According to phonons at Γ and the response to a field (r²SCAN+D4), SbSiTe3 [No. 148] (temperature: 300, carriers: holes, doping: 19) has a static relative permittivity supplied to AMSET of 32.8 and an effective POP energy of 17 meV.